DFT results

DFT (PBEsol) gives a 3-atom Ta cluster on bare TiC(100) (lowest form found, unreacted with the surface) (remark: the same calculation in r2SCAN+rVV10 missed its lab check; rests on an intact structure that is metastable against reacting with the surface) a binding energy per atom against isolated adatoms (positive if bound) of 0.77 eV, an energy to detach one atom as an isolated adatom of 1.62 eV, an energy per atom relative to the bulk metal of 1.80 eV and a binding energy per atom against free atoms (positive if bound) of 7.13 eV. ωB97X-D3(BJ) predicts that gaseous PtI3 (name: platinum triiodide) has a Hirshfeld charge on the Pt atom of 0.18 e, a least positive Hirshfeld charge on one I atom of -0.09 e, a most positive Hirshfeld charge on one I atom of 0.00 e, a Hirshfeld spin population on the Pt atom of 0.40, a lowest Hirshfeld spin population on one I atom of 0.19 and a highest Hirshfeld spin population on one I atom of 0.20. ωB97M-V//ωB97X-D3(BJ) gives the product complex of the gas-phase ligand exchange Cu(acac)2 + SiH2Cl2 → Cu(acac)Cl + SiH2ClOC(CH3)(CHC(CH3)(O)) (doublet; acac: acetylacetonate) (remark: not checked against measurements) an enthalpy at 298 K relative to the separated reactants of -32.0 kJ/mol. DFT (PBEsol) gives substitutional Sn on the Mo site (SnMo) in alpha-MoSi2 (remark: not checked against measurements) a lowest principal value of the elastic dipole (positive if it expands the crystal) of 9.6 eV, a middle principal value of the elastic dipole (positive if it expands the crystal) of 19.9 eV and a highest principal value of the elastic dipole (positive if it expands the crystal) of 19.9 eV. PBEsol ΔSCF on r2SCAN+rVV10 geometries predicts that an F atom (bonded to Ti of the surface; one of 3 alike) of reacted ClF3 (split into Cl (on Ti) and 3 × F (on Ti)) on clean (001) face of TiSi2 in the C54 structure (coverage 0.64 per nm²) (remark: its lab check passed, but had no case like this; the thin slab distorts; the surface is metastable, as it has a lower form; other products may be lower) has a core-level F 1s binding energy (from the Fermi level, calibrated to one measured line) of 683.76 eV. r2SCAN+rVV10 predicts that AlN:La (8.33 cat%), layered hexagonal structure with the layers fixed flat (clamped to the wurtzite phase's (0001) plane at -3% biaxial strain, one quasi-random Al44La4N48 cell) has an effective coordination number of Al of 3.4, a mean bond length of Al of 1.813 Å, an effective coordination number of La of 3.1, a mean bond length of La of 2.236 Å, an effective coordination number of N of 3.2 and a mean bond length of N of 1.815 Å. ωB97M-V//ωB97X-D3(BJ) predicts that the gas-phase dissociative ionization e⁻ + AlH2(SMe) → AlH2⁺ + SMe + 2 e⁻ (remark: not checked against measurements) has a thermochemical threshold energy at 0 K of 10.91 eV. DD-RSH-CAM gives substitutional Co on the Hf site (CoHf) in monoclinic HfO2 (space group #14) (remark: this method missed its lab check on levels) a zero phonon line (electron capture at charge -1) of 3.98 eV, a relaxation energy (electron capture at charge -1) of 1.23 eV, a mean phonon energy (electron capture at charge -1) of 74 meV, a lower bound on the Huang Rhys factor (electron capture at charge -1) of 16.6, a classical barrier to nonradiative capture (electron capture at charge -1) of 1.54 eV and an emission peak if radiative (electron capture at charge -1) of 2.75 eV. ωB97X-D3(BJ) predicts that the gas-phase abstraction Co(tmeda)Cl2 + H → Co(CH3N(CH2)CH2CH2N(CH3)CH3)Cl2 + H2 (tmeda: tetramethylethylenediamine) has a C-H distance (reacting bond in the first reactant) of 1.10 Å, a C-H Mayer bond order (reacting bond in the first reactant) of 0.95, a Hirshfeld charge on the Co in the first reactant of 0.26 e and a Hirshfeld charge on the C at the reaction site in the first reactant of -0.06 e. rev-vdW-DF2//r2SCAN+rVV10 gives the reaction Ru(tmm)(CO)3 → Ru(tmm)(CO)2* + CO* (Ru(tmm)(CO)3 = tricarbonyl(trimethylenemethane)ruthenium) at a full inhibitor layer of pyrrole (bound by pyrrole → C4H4N* + ½ H2; 3.9 per nm²), less one molecule per cell, on clean TiN (100) facet (1.78 nm² cell) (remark: not checked against measurements; the inhibitors move aside, over an unknown barrier) a reaction energy (from the separated reactants to the adsorbed products) of 0.36 eV. ωB97M-V/SMD//B3LYP-D4 predicts that Si–O scission (cluster: Si(OSiH3)2(CH3)-OSiH3, model for: low-k OSG, etchant: aq. H2F3⁻) (3 further explicit waters, etchant at 1 mol/L, associative path) (remark: this method missed its lab check; in ωB97M-V/SMD it lies below a neighboring minimum, so is no barrier from that side) has a Gibbs energy of the second transition state relative to the separated reactants (Si-O breaks and 2 H transfers, 25 °C) of 60.0 kJ/mol. HSE06 hybrid DFT predicts that substitutional Mg on the Sn site (MgSn) in tetragonal rutile SnO2 (charge +1, spin 3/2, about Cs symmetry, nucleus: Sn with 6 O at 2.02 to 2.08 Å, 4.26 Å from the atom with the most spin, mean of 2 alike) (remark: a lower, rearranged state exists; the ground state is unsure) has a net spin on the atom (in its Voronoi cell) of -0.001 electrons and a net p spin on the atom (in its PAW sphere) of -0.001 electrons. ωB97M-V/SMD//B3LYP-D4 with no outer waters gives [Ga(HP2O7)(OH)(H2O)3]− in water (octahedral, singlet, ligand bound by 2 phosphoryl O, protonated at phosphoryl O; ligand, in any protonation state: pyrophosphate) a lowest Wiberg bond order from Ga to the ligand's phosphoryl O of 0.45, a highest Wiberg bond order from Ga to the ligand's phosphoryl O of 0.48, a Wiberg bond order from Ga to hydroxide of 0.56, a lowest Wiberg bond order from Ga to water of 0.34 and a highest Wiberg bond order from Ga to water of 0.37. harmonic transition-state theory on rev-vdW-DF2 gives the surface reaction Si2H6* + I* ⟶ SiH3SiH2* + HI* on the Cu(111) slab (remark: this method missed its lab check on barriers; close to its periodic image, so may depend on the cell's size; only an estimate, as no saddle converged) a log10 of the backward rate constant in s⁻¹ (300 °C, per site at unit coverages) of 11.5. HSE06 on r2SCAN geometries gives an In atom (neighbours O at 2.08, 2.15, 2.17, 2.22, 2.31 and 2.32 Å; nearest metal Zn at 3.23 Å; 2.85 Å from the defect) at interstitial H (charge +1; as a hydroxyl; nearest metals Zn at 2.6 Å, In at 2.7 Å, In at 2.8 Å, Ga at 3.2 Å and Ga at 3.2 Å) in low-density amorphous structure of InGaZnO4 at 5.53 grams per cubic centimetre (remark: such values missed their lab check, which had only other elements; a learned potential made the glass; includes a lasting rearrangement of the glass) a quadrupole coupling C_Q of ¹¹⁵In of -259 MHz and a field-gradient asymmetry η of 0.82. r2SCAN meta-GGA gives Sn on In's site at the I2 stacking fault on (0001) in InN (space group P63mc) (charge +1) a Bader charge of Sn (on the site nearest the fault plane) of 1.97 e, a distance from Sn to its nearest atom (on the site nearest the fault plane) of 2.091 Å, a Bader charge of Sn (far from the fault) of 2.00 e and a distance from Sn to its nearest atom (far from the fault) of 2.088 Å. r2SCAN-D4//PBE0-D3(BJ) predicts that the gas-phase reaction AsH2(OiPr) → AsH2(OH) + propene (remark: not checked against measurements) has an activation enthalpy at 298 K (one step) of 222.3 kJ/mol. r2SCAN+rVV10 gives a 5-atom Ag cluster on Ru(0001), with a full layer of H in fcc hollows (lowest form found, unreacted with the surface) (remark: this method missed its lab check) a binding energy per atom against isolated adatoms (positive if bound) of 0.40 eV, an energy to detach one atom as an isolated adatom of 0.44 eV, an energy per atom relative to the bulk metal of 0.77 eV, a binding energy per atom against free atoms (positive if bound) of 2.40 eV and an energy to split into adsorbed clusters of 3 and 2 atoms of 0.88 eV. r2SCAN-D4//PBE0-D3(BJ) predicts that the gas-phase reaction Fe(CO)4(PMe3) → Fe(CO)3(PMe3) + CO (remark: this method missed its lab check; a ground state's spin is unsure) has a bond dissociation enthalpy at 298 K of 210.4 kJ/mol. r2SCAN meta-GGA predicts that Co on Zr's site in monoclinic ZrO2 (space group P21/c) (net spin 5 μB at charge 0 and 4 μB at charge -1) (remark: the spin is unsure; such energies were too low in their lab check) has a vertical emission energy if radiative (electron capture at charge 0) of 2.87 eV. rev-vdW-DF2 predicts that Pd_4 on clean GaN(10-10) (lowest form found, unreacted with the surface) (remark: the same calculation in r2SCAN+rVV10 missed its lab check) has a binding energy per atom against isolated adatoms (positive if bound) of 0.35 eV, an energy to detach one atom as an isolated adatom of 0.67 eV, an energy per atom relative to the bulk metal of 0.96 eV, a binding energy per atom against free atoms (positive if bound) of 3.06 eV and an energy to split into adsorbed clusters of 2 and 2 atoms of 0.72 eV. ωB97M-V//ωB97X-D3(BJ) gives gaseous SiF3(NH2) (name: aminotrifluorosilane) (remark: not checked against measurements; the ion is at best metastable) an anion vertical detachment energy of 1.62 eV. r2SCAN+rVV10 gives the reaction Al-O + H2O → Al-OH + H-O of one molecule with one Al-O bond in amorphous HfAl2O5 (at one 1.73 Å bond picked for a low transition state and for a low product, with the attacked Al bonded to 4 O, and the leaving O to 3 Al at angles of 116° and 125° to the bond) (remark: a learned potential made the glass) a zero-point correction to the energy of the molecule beside the bond before it reacts (relative to the free gas and the empty glass) of 0.09 eV. transition-state theory on r2SCAN+rVV10 predicts that tetrakis(dimethylamido)hafnium adsorbed on a full inhibitor layer of 2,2,6,6-tetramethyl-3,5-heptanedione (enol) (bound by Hthd → C11H19O2* + ½ H2; 1.3 per nm²), less one molecule per cell, on bare W(110) (1.48 nm² cell, gas at 10 Pa) (remark: not checked against measurements; with estimated vibrations) has a log10 of the equilibrium fractional coverage by the intact molecule, ignoring reactions (250 °C) of 0.0.